Computed values

Within PET-OMat-S+D3(BJ) (machine-learned potential), ordered Al0.25In0.75Se2 (Cm) is found to have a volume per atom of 24.7 A^3/atom.
Ta3CN2 (Amm2) was studied in LAK (remark: doubtful: it includes the strain energy of another functional's geometry), where its ΔE_f equals -0.97 eV atom⁻¹.
Within DFT-HSE06, SnIn2Ag (Cm) is found to have an average Fermi velocity of 9.531 10⁵ m/s.
Within r2SCAN-L, MgLaY (Cmcm) (remark: doubtful: it includes the strain energy of another functional's geometry) is found to have a ΔE_f of -0.07 eV atom⁻¹.